| Formula | System | Functional | Remark | Equilibrium charge state with EF = E_VBM of GaN [e] | Stable charge state at the CBM of GaN [e] |
|---|---|---|---|---|---|
| V_O defect in the interface region of SiO2 on GaN(1-100) | 4.5 Å from interface 1 in a-SiO2, coordinated by 2 Si | hybrid DFT (HSE06) | one site in one model; shallow levels aren't counted | 2 | 0.00 |
| a Ga dangling bond (backed by three N) with added SH near the interface of Si3N4 on the polar faces of GaN | 0.6 Å into the GaN from interface 1, the Ga face, (0001), of GaN against Si3N4 | DFT (r2SCAN) | one site in one model; shallow levels aren't counted; a lower structure may be missing; the passivant also bonds to other atoms; a nearby site is lower; a lower state of another sort isn't counted; the defect moves or rebonds away from this site; the carrier is trapped on other atoms nearby; its depth differs with its charge | 1 | 0.00 |